Calculated properties

According to DFT (r2SCAN), a W-on-Si substitution in 3C-silicon carbide (defect charge +1, spin magnetic moment 1 μ$_{B}$) (remark: the force constants are rough) has a k$_{stretch}$(W–C) for the 4 nearest C atoms of 16.1 eV/Å².
According to LAK on r2SCAN geometries, an H atom (neighbours Ga at 1.68 Å (which has 2 O), Zn at 1.91 Å (4 O); nearest O at 2.64 and 2.94 Å) at an O vacancy holding one H (charge 0; as H on metal; the missing O was bonded to 1 In, 1 Ga and 1 Zn; nearest metals Ga at 2.1 Å, Zn at 2.2 Å, In at 2.5 Å, Zn at 3.0 Å and Zn at 3.5 Å) in amorphous In-Ga-Zn oxide (In:Ga:Zn = 4:2:3) (remark: not checked against measurements; a learned potential made the glass; it may ionize in a larger cell; this form is never the stable one in HSE06) has an isotropic part of the ¹H hyperfine tensor of 88 MHz, a ¹H A-tensor principal value (smallest by absolute value) of 84.0 MHz, an intermediate-magnitude principal value of the ¹H hyperfine tensor of 86.0 MHz and a ¹H A-tensor principal value (largest by absolute value) of 94.0 MHz.
According to rev-vdW-DF2, adsorbed HfH(NH) on Hf/N-terminated HfN(100) has an intra-adsorbate N–H bond length of 1.02 Å.
According to LAK on r2SCAN geometries, Y-doped InP (F-43m, 6.1×10²⁰ cm⁻³, 3.12% of In sites substituted) (ordered neutral dopants, r2SCAN+rVV10 lattice parameters of the pristine host, spin-orbit coupling neglected) (remark: not checked against measurements) has a free-carrier-to-dopant ratio n$_{free}$/N$_{dop}$ (carriers in host bands) of 0.00.
According to PBEsol ΔSCF on HSE06 geometries, an O atom (bonded to 1 C at 1.42 Å and 1 Si at 1.68 Å with an angle of 116°; 1.4 Å from the defect's centre; 0.4 Å into the amorphous SiO2 from the interface) at a Si vacancy (charge +1; spin moment 1 μB; 0.7 Å into the 4H-SiC from the interface) in a stack of SiO$_{2}$/4H-SiC(11$\bar{2}$0) (remark: atoms' shifts narrowly missed their lab check; one small model of the interface; includes a wider rearrangement of the stack; atoms move off their sites) has an initial-state term of ΔE$_{B}$(O 1s) relative to the same atom in the defect-free model of 1.02 eV and a final-state term of ΔE$_{B}$(O 1s) relative to the same atom in the defect-free model of -0.20 eV.
According to hybrid DFT (HSE06), the In-Al pair (In$_{Ge}$–Al$_{Ge}$) in germanium (spin state with total moment 1 μB for defect charge -1 and 0 μB for defect charge -2) (remark: the pair isn't bound at some charges) has a double acceptor level (1-/2-) above E$_{v}$ of 0.44 eV and a double acceptor level (1-/2-) below E$_{c}$ of 0.35 eV.
According to PBEsol on HSE06 geometries, the P-La pair (P$_{Si}$–La$_{Hf}$) in zircon-type hafnium silicate (charge +1, spin 1/2, about C2v symmetry, nucleus: La with 8 O at 2.29 to 2.49 Å, part of the defect, 2.43 Å from the atom with the most spin) (remark: not a gapped ground state in this method) has a spin density integrated over the atom's Voronoi cell of 0.019 electrons.
At the PBE0-D3(BJ)/SMD//B3LYP-D4 with 12 explicit outer waters level, the aqueous equilibrium [Bi(C4H4O6)(H2O)5]⁺ ⇌ [Bi(C4H3O6)(H2O)3] + 2 H2O + H⁺ (ligand, in any protonation state: L-tartrate) (remark: the same calculation in ωB97M-V/SMD missed its lab check; the method's mean absolute error on like measurements is 2.2 log units) shows a pKa (25 °C) of -0.7.
According to hybrid DFT (HSE06), the H-Al pair (H$_{i}$–Al$_{Hf}$) in ferroelectric orthorhombic hafnium oxide (charge +1, spin 1/2, about C1 symmetry, nucleus: Hf with 7 O at 2.04 to 2.23 Å, 2.04 Å from the atom with the most spin) (remark: a lower, rearranged state exists; the electron may be partly the host's own; the isotropic part lacks core polarization) has an A$_{iso}$(¹⁷⁷Hf) of -26.0 MHz and an axial part (A∥ − A$_{iso}$)/2 of the ¹⁷⁷Hf hyperfine tensor of 0.65 MHz.
At the r2SCAN+rVV10 level, a Pt-on-Mo substitution in 2H-molybdenum diselenide shows a distance between Pt and its nearest neighbor Se in the +1 charge state of 2.42 Å, a Pt displacement from the ideal lattice site, charge state +1 of 0.57 Å, a distance between Pt and its nearest neighbor Se in the -2 charge state of 2.43 Å and a Pt displacement from the ideal lattice site, charge state -2 of 0.70 Å.
At the ωB97M-V/SMD//B3LYP-D4 level, the second transition state in the aqueous cleavage of the Sn-O bond of Sn(OH)3-OGa(OH)2(H2O) (a cluster model of an oxide of In, Ga, Zn or Sn, such as IGZO or ITO) by H2O2 (keeping its O-O bond) (3 further explicit waters, etchant at 1 mol/L, a path on which the metal first binds the new group; at this point: H transfer) shows a Wiberg bond order (WBO) of the tin–oxygen bond to the leaving group of 0.36, a net atomic charge of the tin centre from intrinsic atomic orbitals of 1.93 e and an IAO charge on the leaving O of -0.84 e.
According to RPBE//rev-vdW-DF2, the reaction Si2Cl6* → 2 SiCl3* on Si-terminated tetragonal MoSi2(112) precovered with 3.2 N(CH3)2 per nm² (supercell area of 1.24 nm²) (remark: DFT didn't follow the whole path; further bonds break past the saddle) has an apparent activation energy relative to the gas-phase reactant of 4.19 eV.